DFT results

| compound | space group | theory | result |
|---|---|---|---|
| Ta3VIr4 | P2/m | r2SCAN meta-GGA | second-order elastic constant C46 43.5 GPa |
| Zr2P | Pnma | r2SCAN meta-GGA | second-order elastic constant C44 96.2 GPa; second-order elastic constant C55 48.2 GPa; second-order elastic constant C66 97.9 GPa |
| Ce2C3 (cerium sesquicarbide) | #220 | r2SCAN meta-GGA | second-order elastic constant C11 222 GPa; second-order elastic constant C12 72.0 GPa; second-order elastic constant C44 74.2 GPa |
| C15H13N3 | P-1 | r²SCAN+rVV10 | second-order elastic constant C11 14.1 GPa; second-order elastic constant C12 7.5 GPa; second-order elastic constant C13 6.6 GPa; second-order elastic constant C22 16.0 GPa; second-order elastic constant C23 10.3 GPa; second-order elastic constant C33 18.4 GPa |